When NiAu2 intermetallic in Cmcm, #63 is calculated with RPA@r2SCAN, the formation energy is 0.1 eV/atom. We ran DFT (r2SCAN) on Zr2TiWSi4 (zirconium titanium tungsten silicide) in Pm, #6 (+2.25% biaxial strain in the (001) plane) and found that its lattice constant a is 5.232 Å, its lattice constant b is 3.825 Å, its lattice constant c is 6.529 Å, its density is 6.697 g/cm³, its mean distance to the nearest neighbour is 2.561 Å and its shortest distance from W to its first shell of neighbours is 2.602 Å. We ran hybrid DFT (HSE06) on Ba2CoZnO2S2 in P3m1, #156 (remark: doubtful: two programs disagree under PBEsol) and found that its calculated band gap is 3.1 eV. When Al2TeSe2 in P1, #1 (on the lattice of Ga2TeSe2) is calculated with DFT (r2SCAN) (remark: doubtful), the mean electron effective mass is 0.40 m_e. We ran PET-OMAD-S (machine-learned potential) on Cd2Sn2S3Se in R-3m, #166 and found that its volume is 22 Å³/atom. We ran DFT (r2SCAN) on HfIrIn5 intermetallic in P4/mmm, #123 and found that its density of states within about 0.2 eV of the Fermi level is 0.409 states/eV per atom. When CrPd2 in Fmmm is calculated with DFT-PBEsol, the density of states within about 0.4 eV of the Fermi level is 0.860 states/eV per atom, the largest spin moment on one atom is 2.424 μB, the magnetocrystalline anisotropy (positive for an easy axis) is 0.005 meV/atom, the magnetocrystalline anisotropy per volume (positive for an easy axis) is 0.063 MJ/m³ and the orbital moment of the most magnetic element is -0.002 μB. We ran hybrid DFT (HSE06) on MgY2O4 (magnesium yttrium oxide) in Cmce, #64 and found that its density is 5.187 g/cm³, its mean distance to the nearest neighbour is 2.058 Å, its lattice constant a is 5.344 Å, its lattice constant b is 11.53 Å, its lattice constant c is 5.531 Å and its mean distance from the Y site to its 8 nearest neighbours is 2.496 Å. When CsUO3Br in P21/m (+3% uniaxial strain along [010], other dimensions held) is calculated with DFT (r2SCAN), the static dielectric constant is 10. We ran DFT (r2SCAN) on Cu2CdSiS2Se2 in C2, #5 and found that its hole mass (harmonic mean over directions) is 0.457 m_e, its shear modulus (Hill average) is 28.54 GPa, its Young's modulus (Hill average) is 75.88 GPa, its Poisson's ratio (Hill average) is 0.329 and its longitudinal speed of sound in a polycrystal is 4.774 km/s. We ran PET-OMAD-S (machine-learned potential) on SrIr2B2 (strontium iridium boride) in Fddd, #70 (+4.5% biaxial strain in the (001) plane, other dimensions held) and found that its energy relative to the unstrained cell is 65.89 meV/atom and its mean in-plane stress, positive in tension is 14.11 GPa. We ran DFT (LDA) on Sr2TiPbO6 (strontium titanium lead oxide) in R-3, #148 and found that its calculated band gap is 2.1 eV. When Ti2Si2O7 in C2/m, #12 (on the lattice of Sc2Si2O7) is calculated with PBEsol+SOC, the net magnetic moment is 0.2 μB/atom. We ran r2SCAN+D3(BJ)-ATM on C10H6S2 in P-1, #2 and found that its calculated smallest direct gap is 2.591 eV. We ran SevenNet-l3i5 (machine-learned potential) on Ba2TbSbO6 in Fm-3m, #225 and found that its formation energy is -2.7 eV/atom. When In5Sn2 intermetallic in C2/m, #12 (+1.5% uniaxial strain along [100]) is calculated with SG4 (remark: doubtful), the density of states within about 0.2 eV of the Fermi level is 0.465 states/eV per atom.